DFT results

crystal, functional, energy referenced to the starting point [eV]
configuration 945867 of 1 C and 2 H added to Si(001) lacking 2 host Si, DFT (r2SCAN), -0.71